Computed values

a-In–Ga–Zn–O with cation ratio In:Ga:Zn = 2:1:3, Zn atom (bonded to 4 O; 3.80 Å from the defect) at interstitial H (charge -1; as H on metal; nearest metals Zn at 1.6 Å, In at 1.9 Å, Zn at 2.4 Å, Zn at 2.5 Å and Ga at 2.9 Å) by HSE06 on r2SCAN geometries (remark: such values missed their lab check; a learned potential made the glass; usually not the lowest form at this charge) → ⁶⁷Zn NMR quadrupolar coupling parameter C_Q -19.8 MHz
amorphous In-Ga-Zn oxide (In:Ga:Zn = 3:1:2), Zn atom (bonded to 4 O; 3.93 Å from the defect) at an O vacancy holding one H (charge -1; as H on metal; the missing O was bonded to 3 In and 1 Ga; nearest metals In at 2.0 Å, Ga at 2.1 Å, In at 2.2 Å, In at 2.2 Å and Zn at 3.3 Å) by LAK on r2SCAN geometries (remark: such values missed their lab check; a learned potential made the glass; it may ionize in a larger cell; metals trap two of the electrons, and in HSE06 such forms are almost never as stable as charge +1; the sign means little, as η is near 1) → ⁶⁷Zn NMR quadrupolar coupling parameter C_Q -11.0 MHz
amorphous Ga-Zn oxide (Ga:Zn = 1:2), Zn atom (bonded to 4 O; 2.47 Å from the defect) at interstitial H (charge +1; as a hydroxyl; nearest metals Zn at 2.4 Å, Zn at 2.5 Å, Zn at 2.6 Å, Zn at 3.2 Å and Zn at 3.2 Å) by HSE06 on r2SCAN geometries (remark: such values missed their lab check; a learned potential made the glass) → ⁶⁷Zn NMR quadrupolar coupling parameter C_Q -11.4 MHz
amorphous Ga-Zn oxide (Ga:Zn = 1:1), Zn atom (bonded to 4 O; 3.28 Å from the defect) at interstitial H (charge -1; as a hydroxyl; nearest metals Ga at 2.4 Å, Zn at 2.5 Å, Zn at 2.5 Å, Ga at 2.8 Å and Ga at 3.0 Å) by HSE06 on r2SCAN geometries (remark: such values missed their lab check; a learned potential made the glass; metals trap two of the electrons) → ⁶⁷Zn NMR quadrupolar coupling parameter C_Q 33.8 MHz
In-Zn-O in the amorphous phase (In:Zn at. ratio 2:1), Zn atom (bonded to 4 O at 1.89 to 2.02 Å), defect-free, quenched sample 3 by LAK on r2SCAN geometries (remark: such values missed their lab check; a learned potential made the glass) → ⁶⁷Zn NMR quadrupolar coupling parameter C_Q 27.2 MHz
a-In–Ga–Zn–O with cation ratio In:Ga:Zn = 5:1:6, Zn atom (bonded to 4 O and 1 H; to 4 O without the defect; 1.79 Å from the defect) at interstitial H (charge -1; as H on metal; nearest metals Zn at 1.7 Å, Zn at 1.8 Å, Zn at 2.9 Å, Zn at 2.9 Å and In at 3.1 Å) by r2SCAN (remark: such values missed their lab check; a learned potential made the glass; usually not the lowest form at this charge) → ⁶⁷Zn NMR quadrupolar coupling parameter C_Q 17.7 MHz, EFG asymmetry parameter η 0.84
In-Zn-O in the amorphous phase (In:Zn at. ratio 1:2), Zn atom (bonded to 4 O at 1.94 to 2.05 Å) (the higher in coupling of 2 such), defect-free, quenched sample 5 by LAK on r2SCAN geometries (remark: such values missed their lab check; a learned potential made the glass) → ⁶⁷Zn NMR quadrupolar coupling parameter C_Q -12.1 MHz
amorphous Ga-Zn oxide (Ga:Zn = 1:5), Zn atom (bonded to 4 O at 1.92 to 2.07 Å) (the higher in coupling of 2 such), defect-free, quenched sample 5 by LAK on r2SCAN geometries (remark: such values missed their lab check; a learned potential made the glass) → ⁶⁷Zn NMR quadrupolar coupling parameter C_Q 32.6 MHz
In-Zn-O in the amorphous phase (In:Zn at. ratio 1:3), Zn atom (bonded to 4 O; 3.14 Å from the defect) at interstitial H (charge -1; as H on metal; nearest metals Zn at 1.6 Å, Zn at 1.9 Å, In at 2.2 Å, Zn at 3.0 Å and Zn at 3.1 Å) by HSE06 on r2SCAN geometries (remark: such values missed their lab check; a learned potential made the glass; usually not the lowest form at this charge) → ⁶⁷Zn NMR quadrupolar coupling parameter C_Q 20.0 MHz
a-In–Ga–Zn–O with cation ratio In:Ga:Zn = 4:1:1, Zn atom (neighbours O at 1.97, 2.09, 2.12 and 2.21 Å; H at 1.64 Å; nearest metal In at 2.79 Å; 1.64 Å from the defect) at interstitial H (charge -1; as H on metal; nearest metals Zn at 1.6 Å, In at 1.9 Å, Ga at 2.8 Å, In at 2.9 Å and Ga at 3.0 Å) by HSE06 on r2SCAN geometries (remark: such values missed their lab check; a learned potential made the glass; usually not the lowest form at this charge; includes a lasting rearrangement of the glass) → ⁶⁷Zn NMR quadrupolar coupling parameter C_Q 29.9 MHz, EFG asymmetry parameter η 0.86
In-Zn-O in the amorphous phase (In:Zn at. ratio 1:5), Zn atom (bonded to 5 O at 1.99 to 2.14 Å), defect-free, quenched sample 4 by LAK on r2SCAN geometries (remark: such values missed their lab check; a learned potential made the glass) → ⁶⁷Zn NMR quadrupolar coupling parameter C_Q -9.2 MHz
amorphous In-Ga-Zn oxide (In:Ga:Zn = 1:4:1), Zn atom (neighbours O at 1.88, 1.93, 2.04 and 2.09 Å; nearest metal Ga at 2.93 Å; 2.67 Å from the defect) at an O vacancy (charge +2; the missing O was bonded to 2 Ga and 1 Zn; nearest metals Ga at 2.0 Å, Ga at 2.3 Å, Ga at 2.6 Å, Zn at 2.7 Å and In at 3.4 Å) by LAK on r2SCAN geometries (remark: such values missed their lab check; a learned potential made the glass; includes a lasting rearrangement of the glass) → ⁶⁷Zn NMR quadrupolar coupling parameter C_Q 27.4 MHz, EFG asymmetry parameter η 0.80
amorphous Ga-Zn oxide (Ga:Zn = 2:1), Zn atom (bonded to 4 O at 1.92 to 2.07 Å), defect-free, quenched sample 4 by LAK on r2SCAN geometries (remark: such values missed their lab check; a learned potential made the glass) → ⁶⁷Zn NMR quadrupolar coupling parameter C_Q 23.9 MHz
a-In–Ga–Zn–O with cation ratio In:Ga:Zn = 2:1:2, Zn atom (bonded to 4 O at 1.95 to 2.05 Å), defect-free, quenched sample 7 by r2SCAN with semicore states (remark: such values missed their lab check; a learned potential made the glass) → ⁶⁷Zn NMR quadrupolar coupling parameter C_Q 8.2 MHz
a-In–Ga–Zn–O with cation ratio In:Ga:Zn = 1:3:6, Zn atom (bonded to 4 O; 3.43 Å from the defect) at an O vacancy holding one H (charge -1; as H on metal; the missing O was bonded to 2 Ga and 1 Zn; nearest metals Ga at 1.7 Å, Zn at 1.9 Å, Ga at 2.5 Å, Zn at 3.2 Å and Ga at 3.3 Å) by HSE06 on r2SCAN geometries (remark: such values missed their lab check; a learned potential made the glass; it may ionize in a larger cell; metals trap two of the electrons, and in HSE06 such forms are almost never as stable as charge +1; the sign means little, as η is near 1) → ⁶⁷Zn NMR quadrupolar coupling parameter C_Q -35.3 MHz
amorphous InGaZnO4 cooled from the melt at 3 K/ps, Zn atom (bonded to 5 O; to 4 O without the defect; 3.99 Å from the defect) at interstitial H (charge +1; as a hydroxyl; nearest metals Ga at 2.3 Å, Ga at 2.6 Å, In at 2.8 Å, Zn at 2.9 Å and In at 3.0 Å) by LAK on r2SCAN geometries (remark: such values missed their lab check; a learned potential made the glass; includes a lasting rearrangement of the glass) → ⁶⁷Zn NMR quadrupolar coupling parameter C_Q -16.6 MHz
In-Zn-O in the amorphous phase (In:Zn at. ratio 1:1), Zn atom (bonded to 3 O and 1 H; to 4 O without the defect; 1.66 Å from the defect) at an O vacancy with one H 2.2 Å away (charge -1; as H on metal; the missing O was bonded to 2 In and 1 Zn; the metals nearest to the vacant site are Zn at 1.7 Å, In at 1.7 Å, In at 1.9 Å, Zn at 3.1 Å and Zn at 3.5 Å) by HSE06 on r2SCAN geometries (remark: such values missed their lab check; a learned potential made the glass; it may ionize in a larger cell; metals trap two of the electrons, and in HSE06 such forms are almost never as stable as charge +1) → ⁶⁷Zn NMR quadrupolar coupling parameter C_Q 29.6 MHz